Simulation summary

Calculations on an isolated Cu adatom on Cu(111) with 0.25 ML of Zr substituted into the surface layer with transition-state theory on r²SCAN+rVV10 (remark: not checked against measurements; the added element's arrangement is assumed; the prefactor is assumed, and may be tenfold off) yield a single-path rate of place exchange between adatom and surface atom at 25 °C of 0.44 s⁻¹, a single-path rate of place exchange between adatom and surface atom at 100 °C of 190 s⁻¹, a single-path rate of place exchange between adatom and surface atom at 250 °C of 190000 s⁻¹ and a single-path rate of place exchange between adatom and surface atom at 400 °C of 8.5e+06 s⁻¹. Calculations on a single W adatom on W(110) with Pt in a quarter of its top layer with transition-state theory on RPBE with r²SCAN+rVV10's prefactor (remark: not checked against measurements; the added element's arrangement is assumed; the prefactor is assumed, and may be tenfold off) yield a single-path rate of place exchange between adatom and surface atom at 25 °C of 0.00012 s⁻¹, a single-path rate of place exchange between adatom and surface atom at 100 °C of 0.23 s⁻¹, a single-path rate of place exchange between adatom and surface atom at 250 °C of 1300 s⁻¹ and a single-path rate of place exchange between adatom and surface atom at 400 °C of 150000 s⁻¹.